Simulation summary

formula & case & theory & remark & r(O-H) [Å] & r(O-Sn) [Å] & r(O-Hf) [Å] & perpendicular height above the outermost heavy atom of the adsorbate-free substrate [Å] \\
\hline
(101) face of alpha-cristobalite SiO2 carrying 4.9 hydroxyls per square nanometre as single silanols & O atom (in Cl3H2HfO3Sn; bonded to H, Sn and Hf) of the adsorbed product of the step Sn-O-H* + HfCl4 → Sn-O-HfCl3* + HCl (earlier: SnCl4 binds at O-H and loses Cl as HCl, then H2O replaces the grafted group's Cl with OH, releasing HCl (three times)), adsorbed at an areal density of 0.61/nm² & r2SCAN+rVV10 & the product may have lower forms & 0.96 & 2.08 & 2.19 & 2.4 \\